{"compound": "WS2 + S⁺ dissociation channel of isolated WS3⁺", "method": "ωB97M-V//ωB97X-D3(BJ)", "remark": "not checked against measurements; a ground state's spin is unsure", "ΔE of dissociation at 0 K [eV]": 6.20}
{"compound": "loss of CF from gas-phase C3F3⁺ to form CF2C⁺", "system": "parent molecule: trifluoropropargyl radical", "method": "ωB97M-V//ωB97X-D3(BJ)", "remark": "not checked against measurements", "ΔE of dissociation at 0 K [eV]": 7.88}
{"compound": "gas-phase dissociation GeCl2(OMe2)⁺ → GeCl2⁺ + Me2O", "method": "ωB97M-V//ωB97X-D3(BJ)", "remark": "not checked against measurements", "ΔE of dissociation at 0 K [eV]": 2.12}
{"compound": "AlH2⁻(g) → AlH(g) + H⁻(g)", "method": "ωB97M-V//ωB97X-D3(BJ)", "remark": "not checked against measurements", "ΔE of dissociation at 0 K [eV]": 2.27}